DFT results

- Ga2 Lu3 Mn3 Si1 (P-6, hexagonal), -3% biaxial strain parallel to (0001), zero out-of-plane strain: GGA-PBEsol density of electronic states g(E) within roughly 0.2 eV on either side of the Fermi level 0.827 states/eV per atom, spin polarization P close to the Fermi level -21.21 %, largest on-site spin moment 2.316 μB, total energy per atom referenced to zero strain 21.46 meV per atom, average in-plane stress (tensile positive) -7.021 GPa
- O2 Pb1 Te1 Ti1 (I4mm, tetragonal): GGA-PBE density of electronic states g(E) within roughly 0.2 eV on either side of the Fermi level 0.277 states/eV per atom
- L12 Pt<sub>3</sub>Fe: PW91 (remark: not the ground state) density of electronic states g(E) within roughly 0.2 eV on either side of the Fermi level 1.070 states/eV per atom, mean Fermi speed 3.001 10⁵ m/s, spin polarization P close to the Fermi level -37.96 %, largest on-site spin moment 3.168 μB; vs measured: ordered moment 3.3 μB (Cu3Au type, for Fe, atomically ordered, neutron diffraction)
- C6 Pb1 Si3 (R3m, rhombohedral): LDA density of electronic states g(E) within roughly 0.2 eV on either side of the Fermi level 0.184 states/eV per atom
- beta-brass (CuZn), (110) biaxial strain, ε = -3.6%: r²SCAN density of electronic states g(E) within roughly 0.2 eV on either side of the Fermi level 0.228 states/eV per atom, mean Fermi speed 13.75 10⁵ m/s, total energy per atom referenced to zero strain 29.63 meV per atom, average in-plane stress (tensile positive) -11.95 GPa
- CsCl-type IrAl, external pressure of 6 GPa: GGA-PBE (remark: doubtful) density of electronic states g(E) within roughly 0.2 eV on either side of the Fermi level 0.265 states/eV per atom, mean Fermi speed 4.584 10⁵ m/s
- TmAu2In (Fm-3m, #225), in the unit cell of TmCu2In: GGA-PBEsol density of electronic states g(E) within roughly 0.2 eV on either side of the Fermi level 2.497 states/eV per atom, mean Fermi speed 1.461 10⁵ m/s, spin polarization P close to the Fermi level -82.91 %, largest on-site spin moment 1.373 μB
- Hf1 O4 W1 (P4/mmm, tetragonal), uniaxial strain ε = +0.75% along [001]: SCAN density of electronic states g(E) within roughly 0.2 eV on either side of the Fermi level 0.667 states/eV per atom
- Hf1 Se2 Sn1 Te2, sheet, uniaxially strained in-plane by +4%, normal to a shortest lattice vector: GGA-PBE density of electronic states g(E) within roughly 0.2 eV on either side of the Fermi level 0.197 states/eV per atom, total energy per atom referenced to zero strain 6.173 meV per atom, in-plane uniaxial stress (+ tensile, − compressive) 0.380 N/m
- C2 Hf3 Mo1 N2 (P4mm, tetragonal): GGA-PBE density of electronic states g(E) within roughly 0.2 eV on either side of the Fermi level 0.411 states/eV per atom
- ordered Ba<sub>0.5</sub>Sr<sub>0.5</sub>NbO<sub>3</sub> (Fm-3m, cubic), (001) biaxial strain, ε = -0.75%: GGA-PBE density of electronic states g(E) within roughly 0.2 eV on either side of the Fermi level 0.246 states/eV per atom, total energy per atom referenced to zero strain 1.990 meV per atom, average in-plane stress (tensile positive) -2.942 GPa
- Hf1 Sr1 Zn2 (P4/mmm, tetragonal), uniaxial strain ε = +1% along [001]: GGA-PBE density of electronic states g(E) within roughly 0.2 eV on either side of the Fermi level 0.607 states/eV per atom, total energy per atom referenced to zero strain 0.310 meV per atom, uniaxial stress (tension positive) 0.532 GPa
- Cl6 P1 Rb1 Sn2 (P4/mmm, tetragonal), (100) biaxial strain, ε = +1.2%: PBE+D3(BJ) density of electronic states g(E) within roughly 0.2 eV on either side of the Fermi level 1.439 states/eV per atom
- Ru5 Ta3 W2 (P2/m, monoclinic), (001) biaxial strain, ε = -2%: r²SCAN density of electronic states g(E) within roughly 0.2 eV on either side of the Fermi level 0.606 states/eV per atom
- Nb2Mo3 (C2/m): r²SCAN density of electronic states g(E) within roughly 0.2 eV on either side of the Fermi level 0.524 states/eV per atom
- Se4 Ta1 W1, sheet: GGA-PBE density of electronic states g(E) within roughly 0.2 eV on either side of the Fermi level 0.542 states/eV per atom